Computed values

Compound & Space group & Functional & Result \\
\hline
orthorhombic CoNiCuGe2 & Pmma & r2SCAN meta-GGA & V_zz at the Co nucleus -1.21 ×10²¹ V/m²; Co-site field-gradient asymmetry parameter 0.31; absolute value of eQV_zz/h at the cobalt nucleus 12.3 MHz; highest Co NQR frequency 2.61 MHz; V_zz at the Ni nucleus -1.01 ×10²¹ V/m²; Ni-site field-gradient asymmetry parameter 0.86 \\
Zr4NbZn5 & P4/mmm & r2SCAN meta-GGA & V_zz at the Nb nucleus 0.46 ×10²¹ V/m²; Nb-site field-gradient asymmetry parameter 0.00; absolute value of eQV_zz/h at the niobium nucleus 3.58 MHz; highest Nb NQR frequency 0.596 MHz \\
Y2Ni4AgGe3 & P-4m2 & r2SCAN meta-GGA & V_zz at the Y nucleus 1.61 ×10²¹ V/m²; Y-site field-gradient asymmetry parameter 0.15; V_zz at the Ag nucleus 5.11 ×10²¹ V/m²; Ag-site field-gradient asymmetry parameter 0.00 \\
orthorhombic Y3Mg2Ag3 & Immm & r2SCAN meta-GGA & V_zz at the Mg nucleus -0.84 ×10²¹ V/m²; Mg-site field-gradient asymmetry parameter 0.23; absolute value of eQV_zz/h at the magnesium nucleus 4.03 MHz; highest Mg NQR frequency 1.20 MHz \\
K2TlVTe4 & I-42m & r²SCAN+rVV10 & V_zz at the V nucleus -3.43 ×10²¹ V/m²; V-site field-gradient asymmetry parameter 0.00; absolute value of eQV_zz/h at the vanadium nucleus 4.31 MHz; highest V NQR frequency 0.923 MHz; V_zz at the Te nucleus 12.6 ×10²¹ V/m²; Te-site field-gradient asymmetry parameter 0.50 \\
monoclinic Ba2Ag2Al & C2/c & r2SCAN meta-GGA & V_zz at the Ba nucleus 6.09 ×10²¹ V/m²; Ba-site field-gradient asymmetry parameter 1; absolute value of eQV_zz/h at the barium nucleus 34.8 MHz; highest Ba NQR frequency 20.1 MHz; V_zz at the Ag nucleus 13.5 ×10²¹ V/m²; Ag-site field-gradient asymmetry parameter 0.41 \\
tetragonal La2Ni4InAs3 & P-4m2 & r2SCAN meta-GGA & V_zz at the La nucleus -6.23 ×10²¹ V/m²; La-site field-gradient asymmetry parameter 0.72; absolute value of eQV_zz/h at the lanthanum nucleus 31.0 MHz; highest La NQR frequency 6.28 MHz; V_zz at the In nucleus -16.9 ×10²¹ V/m²; In-site field-gradient asymmetry parameter 0.00 \\
CaAl2SiO6 & Cc & r2SCAN meta-GGA & V_zz at the Ca nucleus 4.03 ×10²¹ V/m²; Ca-site field-gradient asymmetry parameter 0.48; absolute value of eQV_zz/h at the calcium nucleus 3.97 MHz; highest Ca NQR frequency 0.830 MHz; V_zz at the Si nucleus -4.08 ×10²¹ V/m²; Si-site field-gradient asymmetry parameter 0.28 \\
rhombohedral YHfP2 & R-3m & r2SCAN meta-GGA & V_zz at the P nucleus -0.29 ×10²¹ V/m²; P-site field-gradient asymmetry parameter 0.00 \\
hexagonal Ti6NiGa2 & P-62m & r2SCAN meta-GGA & V_zz at the Ni nucleus 9.14 ×10²¹ V/m²; Ni-site field-gradient asymmetry parameter 0.00; absolute value of eQV_zz/h at the nickel nucleus 35.8 MHz; highest Ni NQR frequency 17.9 MHz; V_zz at the Ga nucleus 10.1 ×10²¹ V/m²; Ga-site field-gradient asymmetry parameter 0.04 \\
Ca2Ag4ZnGa3 & P-4m2 & r2SCAN meta-GGA & V_zz at the Ca nucleus 1.06 ×10²¹ V/m²; Ca-site field-gradient asymmetry parameter 0.14; absolute value of eQV_zz/h at the calcium nucleus 1.05 MHz; highest Ca NQR frequency 0.224 MHz \\
monoclinic PoI2Br6 & C2/c & r²SCAN+rVV10 & V_zz at the Po nucleus 20.1 ×10²¹ V/m²; Po-site field-gradient asymmetry parameter 0.68; V_zz at the I nucleus 176 ×10²¹ V/m²; I-site field-gradient asymmetry parameter 0.00; absolute value of eQV_zz/h at the iodine nucleus 2928 MHz; highest I NQR frequency 878 MHz \\
LaMgPd2Ge2 & P-3m1 & r2SCAN meta-GGA & V_zz at the Ge nucleus 3.17 ×10²¹ V/m²; Ge-site field-gradient asymmetry parameter 0.00; absolute value of eQV_zz/h at the germanium nucleus 15.0 MHz; highest Ge NQR frequency 2.51 MHz \\
hexagonal YbCuGe & P6_3/mmc & r2SCAN meta-GGA & V_zz at the Cu nucleus 5.36 ×10²¹ V/m²; Cu-site field-gradient asymmetry parameter 0.01; absolute value of eQV_zz/h at the copper nucleus 28.5 MHz; highest Cu NQR frequency 14.3 MHz; V_zz at the Ge nucleus 2.33 ×10²¹ V/m²; Ge-site field-gradient asymmetry parameter 0.03 \\
orthorhombic Li3Cd2Cl7 & Cmc2_1 & r2SCAN meta-GGA & V_zz at the Cd nucleus -3.76 ×10²¹ V/m²; Cd-site field-gradient asymmetry parameter 0.89 \\
monoclinic La6Sb3AsS2 & C2/m & r²SCAN+rVV10 & V_zz at the As nucleus 1.19 ×10²¹ V/m²; As-site field-gradient asymmetry parameter 0.88; absolute value of eQV_zz/h at the arsenic nucleus 8.96 MHz; highest As NQR frequency 5.03 MHz; V_zz at the S nucleus -1.06 ×10²¹ V/m²; S-site field-gradient asymmetry parameter 0.38 \\